DFT results

compound  system  theory  remark  result
the aqueous reaction [BF4]⁻ + H2O → HF + [BF3(OH)]⁻  undissociated molecules at 1 mol/L in pure water, no explicit solvent  LC-ωPBE-D3(BJ)/SMD//B3LYP-D4  ωB97M-V favors borates' fluorination far too much, to judge by measurements; the continuum hydrates HF too weakly  free energy of reaction ΔGr (T = 25 °C) 48.9 kJ mol⁻¹
solution-phase reaction H2O + Sn(OH)3(OSn(OH)3) → Sn(OH)4 + Sn(OH)4 (solvent: water)  in pure water, 1 M undissociated molecules, continuum solvation only  PBE0-D3(BJ)/SMD//B3LYP-D4  checked against only a few measurements  free energy of reaction ΔGr (T = 25 °C) -11.3 kJ mol⁻¹
transformation of Si(OH)3(OB(OH)2) into S(O)2(OH)(OB(OH)2) by aqueous H2SO4 with Si(OH)4 as the by-product  in pure water, 1 M undissociated molecules, continuum solvation only  DLPNO-CCSD(T)/CBS//B3LYP-D4 plus ωB97M-V/SMD solvation  checked against only a few measurements  free energy of reaction ΔGr (T = 25 °C) 12.7 kJ mol⁻¹
aqueous-phase reaction of H3PO4 with Si(OH)2(OSiH3)2 to form Si(OH)2(OSiH3)(OP(O)(OH)2) and SiH3(OH)  in pure water, 1 M undissociated molecules, continuum solvation only  r2SCAN-D4/SMD//B3LYP-D4  checked against only a few measurements  free energy of reaction ΔGr (T = 25 °C) 15.2 kJ mol⁻¹
aqueous-phase reaction of H3PO4 with Ge(OH)3(SGeH3) to form P(O)(OH)2(OGe(OH)3) and SH(GeH3)  in pure water, 1 M undissociated molecules, continuum solvation only  LC-ωPBE-D3(BJ)/SMD//B3LYP-D4  checked against only a few measurements  free energy of reaction ΔGr (T = 25 °C) 9.2 kJ mol⁻¹
HCl + Sc(OH)2(NHSc(OH)2(H2O))(H2O) = Sc(OH)2(NH2)(H2O) + ScCl(OH)2(H2O) (aqueous, left to right)  in pure water, 1 M undissociated molecules, continuum solvation only  r2SCAN-D4/SMD//B3LYP-D4  checked against only a few measurements  free energy of reaction ΔGr (T = 25 °C) -116.6 kJ mol⁻¹
aqueous conversion of SiF4 and H3PO4 into HF and SiF3(OP(O)(OH)2)  in pure water, 1 M undissociated molecules, continuum solvation only  ωB97M-V/SMD//B3LYP-D4  checked against only a few measurements; the continuum hydrates HF too weakly  free energy of reaction ΔGr (T = 25 °C) 36.2 kJ mol⁻¹; electronic reaction energy ΔE 29.7 kJ mol⁻¹
aqueous-phase reaction between HF and GeH(SiH3)3 forming GeF(SiH3)3 and H2  in pure water, 1 M undissociated molecules, continuum solvation only  DLPNO-CCSD(T)/CBS//B3LYP-D4 plus ωB97M-V/SMD solvation  checked against only a few measurements; the continuum hydrates HF too weakly  free energy of reaction ΔGr (T = 25 °C) -5.6 kJ mol⁻¹
the aqueous reaction SiF(GeH3)3 + H2O2 → SiF(GeH3)2(OGeH3) + H2O  undissociated molecules at 1 mol/L in pure water, no explicit solvent  LC-ωPBE-D3(BJ)/SMD//B3LYP-D4  checked against only a few measurements  free energy of reaction ΔGr (T = 25 °C) -442.1 kJ mol⁻¹
the aqueous reaction HF + Si(OH)(OSiH3)(NHSiH3)2 → SiH3(NH2) + SiF(OH)(OSiH3)(NHSiH3)  undissociated molecules at 1 mol/L in pure water, no explicit solvent  DLPNO-CCSD(T)/CBS//B3LYP-D4 plus ωB97M-V/SMD solvation  checked against only a few measurements; the continuum hydrates HF too weakly  free energy of reaction ΔGr (T = 25 °C) -70.7 kJ mol⁻¹
the aqueous reaction H2O + Si(OH)3(CH2SiH3) → SiH3(CH3) + Si(OH)4  undissociated molecules at 1 mol/L in pure water, no explicit solvent  LC-ωPBE-D3(BJ)/SMD//B3LYP-D4  checked against only a few measurements  free energy of reaction ΔGr (T = 25 °C) -89.5 kJ mol⁻¹
aqueous reaction H2O + H10N6OSi4 (SMILES O[Si]12N[SiH]3N[SiH](N[SiH](N3)N1)N2) → H12N6O2Si4 (SMILES N[SiH]1N[SiH]2N[SiH](N1)N[Si](O)(O)N2)  in pure water, 1 M undissociated molecules, continuum solvation only  LC-ωPBE-D3(BJ)/SMD//B3LYP-D4  checked against only a few measurements  free energy of reaction ΔGr (T = 25 °C) -83.0 kJ mol⁻¹
aqueous-phase reaction between H2O and SiH(SiH3)3 forming Si(OH)(SiH3)3 and H2  in pure water, 1 M undissociated molecules, continuum solvation only  LC-ωPBE-D3(BJ)/SMD//B3LYP-D4  checked against only a few measurements  free energy of reaction ΔGr (T = 25 °C) -30.3 kJ mol⁻¹
aqueous-phase reaction between HF and Si(OH)3(OSiF3) forming SiF3(OH) and SiF(OH)3  in pure water, 1 M undissociated molecules, continuum solvation only  PBE0-D3(BJ)/SMD//B3LYP-D4  checked against only a few measurements; the continuum hydrates HF too weakly  free energy of reaction ΔGr (T = 25 °C) -33.1 kJ mol⁻¹
aqueous-phase reaction between H2O2 and GeH2(OH)(SiH3) forming H2O and GeH2(OH)(OSiH3)  in pure water, 1 M undissociated molecules, continuum solvation only  LC-ωPBE-D3(BJ)/SMD//B3LYP-D4  checked against only a few measurements  free energy of reaction ΔGr (T = 25 °C) -444.5 kJ mol⁻¹
solution-phase reaction H2O + V(O)(OH)2(OV(O)(OH)2) → V(O)(OH)3 + V(O)(OH)3 (solvent: water)  in pure water, 1 M undissociated molecules, continuum solvation only  PBE0-D3(BJ)/SMD//B3LYP-D4  checked against only a few measurements  free energy of reaction ΔGr (T = 25 °C) 6.6 kJ mol⁻¹
aqueous-phase reaction between H2O2 and Ge(OH)(SiH3)3 forming H2O and Ge(OH)(SiH3)2(OSiH3)  in pure water, 1 M undissociated molecules, continuum solvation only  r2SCAN-D4/SMD//B3LYP-D4  checked against only a few measurements  free energy of reaction ΔGr (T = 25 °C) -430.6 kJ mol⁻¹
aqueous reaction H13FSi9 (SMILES F[Si]12[SiH2][SiH]3[SiH2][SiH]([SiH2][SiH]1[SiH2]3)[SiH2]2) + H2O → H15FOSi9 (SMILES O[Si]1(F)[SiH2][SiH]2[SiH2][SiH2][SiH2][SiH]([SiH2]2)[SiH2]1)  in pure water, 1 M undissociated molecules, continuum solvation only  ωB97M-V/C-PCM//B3LYP-D4  checked against only a few measurements  free energy of reaction ΔGr (T = 25 °C) -79.5 kJ mol⁻¹
aqueous-phase reaction between Si(OH)(CH3)(OSiH3)2 and H2O forming CH4 and Si(OH)2(OSiH3)2  in pure water, 1 M undissociated molecules, continuum solvation only  ωB97M-V/C-PCM//B3LYP-D4  checked against only a few measurements  free energy of reaction ΔGr (T = 25 °C) -104.9 kJ mol⁻¹
the aqueous reaction HOOCCOOH + In(OH)2(OIn(OH)2(H2O))(H2O) → In(OH)2(OC(O)(C(O)(OH)))(H2O) + In(OH)3(H2O)  undissociated molecules at 1 mol/L in pure water, no explicit solvent  PBE0-D3(BJ)/SMD//B3LYP-D4  checked against only a few measurements  free energy of reaction ΔGr (T = 25 °C) -9.4 kJ mol⁻¹
the aqueous reaction HOOCCOOH + In(OH)2(OGa(OH)2(H2O))(H2O) → Ga(OH)2(OC(O)(C(O)(OH)))(H2O) + In(OH)3(H2O)  undissociated molecules at 1 mol/L in pure water, no explicit solvent  r2SCAN-D4/SMD//B3LYP-D4  checked against only a few measurements  free energy of reaction ΔGr (T = 25 °C) 12.6 kJ mol⁻¹
aqueous reaction H2O + H4O7Si4 (SMILES O[Si]12O[SiH]3O[SiH](O[SiH](O3)O1)O2) → H6O8Si4 (SMILES O[SiH]1O[SiH]2O[SiH](O1)O[Si](O)(O)O2)  in pure water, 1 M undissociated molecules, continuum solvation only  r2SCAN-D4/SMD//B3LYP-D4  checked against only a few measurements  free energy of reaction ΔGr (T = 25 °C) -52.0 kJ mol⁻¹
transformation of Sn(OH)3(OIn(OH)2(H2O)) into Sn(OH)3(OP(O)(OH)2) by aqueous H3PO4 with release of In(OH)3(H2O)  in pure water, 1 M undissociated molecules, continuum solvation only  DLPNO-CCSD(T)/CBS//B3LYP-D4 plus ωB97M-V/SMD solvation  checked against only a few measurements  free energy of reaction ΔGr (T = 25 °C) -2.0 kJ mol⁻¹
the aqueous reaction H3PO4 + Si(OH)3(OHf(OH)3) → Si(OH)3(OP(O)(OH)2) + Hf(OH)4  undissociated molecules at 1 mol/L in pure water, no explicit solvent  ωB97M-V/SMD//B3LYP-D4  checked against only a few measurements  free energy of reaction ΔGr (T = 25 °C) 22.6 kJ mol⁻¹; electronic reaction energy ΔE 22.2 kJ mol⁻¹
HF + Zn(OH)(OSn(OH)3)(H2O)2 = SnF(OH)3 + Zn(OH)2(H2O)2 (aqueous, left to right)  in pure water, 1 M undissociated molecules, continuum solvation only  r2SCAN-D4/SMD//B3LYP-D4  checked against only a few measurements; the continuum hydrates HF too weakly  free energy of reaction ΔGr (T = 25 °C) -22.7 kJ mol⁻¹
aqueous reaction HF + Si(OH)3(OSi(OH)2(OSi(OH)3)) → Si(OH)4 + Si(OH)3(OSiF(OH)2)  in pure water, 1 M undissociated molecules, continuum solvation only  r2SCAN-D4/SMD//B3LYP-D4  checked against only a few measurements; the continuum hydrates HF too weakly  free energy of reaction ΔGr (T = 25 °C) -30.4 kJ mol⁻¹
the aqueous reaction H2SO4 + Mo(O)2(OH)(OMo(O)2(OH)) → S(O)2(OH)(OMo(O)2(OH)) + Mo(O)2(OH)2  undissociated molecules at 1 mol/L in pure water, no explicit solvent  PBE0-D3(BJ)/SMD//B3LYP-D4  checked against only a few measurements  free energy of reaction ΔGr (T = 25 °C) 20.4 kJ mol⁻¹
the aqueous reaction CH3C(O)OOH + [Si(OH)(BH3)(SiH3)2]⁻ → CH3COOH + [Si(OH)(BH3)(SiH3)(OSiH3)]⁻  undissociated molecules at 1 mol/L in pure water, no explicit solvent  ωB97M-V/C-PCM//B3LYP-D4  checked against only a few measurements  free energy of reaction ΔGr (T = 25 °C) -525.2 kJ mol⁻¹
aqueous reaction Si(CH3)2(OCH2CH3)(CH2OC(O)(C(CH3)(=CH2))) + H2O → Si(OH)(CH3)2(CH2OC(O)(C(CH3)(=CH2))) + CH3CH2OH  in pure water, 1 M undissociated molecules, continuum solvation only  DLPNO-CCSD(T)/CBS//B3LYP-D4 plus ωB97M-V/SMD solvation  checked against only a few measurements  free energy of reaction ΔGr (T = 25 °C) -9.6 kJ mol⁻¹
H2O2 + Al(OH)2(OAl(OH)2(H2O))(H2O) = Al(OH)2(OOH)(H2O) + Al(OH)3(H2O) (aqueous, left to right)  in pure water, 1 M undissociated molecules, continuum solvation only  PBE0-D3(BJ)/SMD//B3LYP-D4  checked against only a few measurements  free energy of reaction ΔGr (T = 25 °C) 59.3 kJ mol⁻¹
process NH3 + Ta(O)(OH)2(OTa(O)(OH)2) → Ta(O)(OH)2(NH2) + Ta(O)(OH)3 in the aqueous phase  in pure water, 1 M undissociated molecules, continuum solvation only  ωB97M-V/C-PCM//B3LYP-D4  checked against only a few measurements  free energy of reaction ΔGr (T = 25 °C) 77.1 kJ mol⁻¹
aqueous-phase reaction between CH3C(O)OOH and GeH3(GeH3) forming CH3COOH and GeH2(OH)(GeH3)  in pure water, 1 M undissociated molecules, continuum solvation only  DLPNO-CCSD(T)/CBS//B3LYP-D4 plus ωB97M-V/SMD solvation  checked against only a few measurements  free energy of reaction ΔGr (T = 25 °C) -363.6 kJ mol⁻¹